Simulation summary

SCAN run on α-Mg3Bi2 (P-3m1) finished: mean atomic volume = 27.6 Å³ per atom